CuGa2O4 (P4122); r2SCAN meta-GGA; electron density of states mass 24 m_e; effective density of conduction states at 300 K 3e+21 per cm³; distance to the next conduction band of its spin 0.00 eV; hole mass 43 m_e; hole density of states mass 33 m_e; effective density of valence states at 300 K 4.7e+21 per cm³
Nb$_{2}$V$_{4}$Si$_{3}$C$_{3}$ (C2/c); r2SCAN meta-GGA; nearest neighbours (V–C) 2.03 Å; nearest neighbours (Nb–C) 2.19 Å; nearest neighbours (V–Si) 2.55 Å